Computed values

Ge replacing Si in TiPdSi in Pnma, orthorhombic (1 out of 8) was studied in r2SCAN+D3(BJ), where its energy of substitution equals 0.43 eV.
Within HSE06, Sn replacing P in Ag3PSe4 in Pmn21, orthorhombic (1 out of 4) is found to have a calculated max. energy gap near E_F of 1.227 eV and a calculated occupied-unoccupied gap of 0.000 eV.
The (100) surface of FePt3 in I4/mmm (7.7 Å film) was studied in PBEsol+DMFT, where its maximum long-time d-shell magnetic moment in the paramagnetic phase equals 2.951 μB and its highest instantaneous on-site magnetic moment of the d electrons equals 3.063 μB.
Within r2SCAN, RbKMg2BiSb in Imm2, orthorhombic is found to have a mean atomic volume of 34.0 A^3/atom.
Si replacing Al in Ti2MnPt2CuAl2 in P-4m2, tetragonal (1 out of 8) was studied in r2SCAN, where its near-Fermi-level density of states (DOS, window half-width ≈ 0.4 eV) equals 0.436 states/eV per atom.
Within LDA, the (100) surface of In3Ga2P5 in I-4m2 (4.0 Å film) (remark: doubtful: it includes the strain energy of another functional's geometry) is found to have a surface formation energy of 0.69 J/m².
CaAs2 (0 0 1) in Pnma, orthorhombic (d_slab = 5.2 Å) was studied in PBEsol, where its surface formation energy equals 0.74 J/m².
Mn replacing Ni in FeNiSe4 in C2/m, monoclinic (1 out of 6) was studied in r2SCAN+rVV10, where its near-Fermi-level density of states (DOS, window half-width ≈ 0.4 eV) equals 0.530 states/eV per atom, its near-E_F spin polarization equals -10.23 %, its net μ_spin per cell equals 16.47 μB and its max. atomic spin moment m_s equals 3.280 μB.
Within SevenNet-l3i5 (machine-learned potential), a neutral Cd-on-Zn antisite in Mg2CdZnO4 in Cm (32-atom cell, from the pure elements) is found to have a formation energy E_f of 1.12 eV.
Zn substituting for In in Pd4In3Al in R3 (1 in 12) was studied in PBEsol, where its near-Fermi-level density of states (DOS, window half-width ≈ 0.4 eV) equals 0.346 states/eV per atom.
magnesium sulfate (1 1 0) in I41/amd, tetragonal (d_slab = 4.7 Å) was studied in PBEsol, where its VBM depth below vacuum equals 7.94 eV.
Within r2SCAN, RhCu2In (1 0 0) in I-4m2, tetragonal (d_slab = 5.8 Å) is found to have a work function of 4.48 eV.
Within OFR2, Ca2Zn2In in P4/mbm, tetragonal is found to have a near-Fermi-level density of states (DOS, window half-width ≈ 0.4 eV) of 0.572 states/eV per atom.
V2WSi6 (0 0 1) in C222, orthorhombic (d_slab = 6.4 Å) was studied in HISS, where its work function equals 4.28 eV.
Within r2SCAN, Mg4SnSe2STe2 in Pm (remark: doubtful) is found to have a conduction-band effective mass of 0.28 m₀.
Within HSE06, a neutral vacancy on the Ag sublattice in Ag4Cu in C2/m, monoclinic (Cu-rich case, periodic cell with 30 atoms) (remark: doubtful: it includes the strain energy of another functional's geometry) is found to have a formation energy E_f of 0.82 eV.
Within r2SCAN, Hf4Zr2FeAs2 in Amm2, orthorhombic is found to have an E_f of -0.62 eV per atom.
YNi2CuGa4 (10-10) in R-3m, rhombohedral (d_slab = 3.5 Å) was studied in r2SCAN, where its near-Fermi-level density of states (DOS, window half-width ≈ 0.2 eV) equals 0.581 states/eV per atom.
In replacing Pd in PdNiGe in P4/nmm, tetragonal (25% In doping) was studied in r2SCAN, where its lattice parameter along the a axis equals 3.792 angstrom, its cell length c equals 6.021 angstrom, its average of the 13 shortest interatomic distances from the doping site equals 2.917 angstrom and its ΔV/V (per-atom volumes) equals 6.952 %.
Within r2SCAN, ZrCu6Ga6 in C2/m, monoclinic is found to have a near-Fermi-level density of states (DOS, window half-width ≈ 0.4 eV) of 0.246 states/eV per atom.
Within r2SCAN-L, Cd replacing Mg (site 1 of 2) in MgHgS2 in P1, triclinic (1 out of 8) (remark: doubtful: it includes the strain energy of another functional's geometry) is found to have an energy of substitution of 1.64 eV.
Within r2SCAN+SOC, Sb substituting for S (next to 2 Sn and 1 Zr) in ZrTiSn2S8 in P2/m (1 in 16) is found to have a near-Fermi-level density of states (DOS, window half-width ≈ 0.4 eV) of 0.239 states/eV per atom.
A neutral Al vacancy (site 1 of 4) in AgAl7 in P4/mmm (32-atom cell) was studied in LDA, where its near-Fermi-level density of states (DOS, window half-width ≈ 0.4 eV) equals 0.378 states/eV per atom.
Within r2SCAN+SOC, Zr8Ga4BC3 in R-3m (remark: doubtful: it includes the strain energy of another functional's geometry) is found to have a mixing energy relative to Zr2GaC and Zr2GaB in the R-3m structure of -0.432 meV per atom.